Bi$_4$Ge$_3$O$_{12}$ [I-43d] by PBE+D3 => E$_f$ -1.5 eV atom⁻¹
θ-Fe$_4$Al$_{13}$ by BEEF-vdW => E$_f$ -0.3 eV atom⁻¹
vacancy-ordered double perovskite Rb2SnBr6 [Fm-3m] by BEEF-vdW => E$_f$ -1.3 eV atom⁻¹
gillespite I (BaFeSi$_4$O$_{10}$) by MS2 => E$_f$ -2.7 eV atom⁻¹
CsNO$_3$ [P3$_1$] by BEEF-vdW, with its ensemble's spread => E$_f$ -1.0 eV atom⁻¹; vs experimental value: formation enthalpy = -121.14 kcal/mol (298 K)
ZrSiS [P4/nmm] by revPBE => E$_f$ -1.2 eV atom⁻¹
AlI3 [P21/c] by revPBE+D3 => E$_f$ -0.6 eV atom⁻¹; vs experimental value: formation enthalpy = -313.8 kJ/mol (298 K)
Laves phase CsBi$_2$ [Fd-3m] by r²SCAN+rVV10 => E$_f$ -0.4 eV atom⁻¹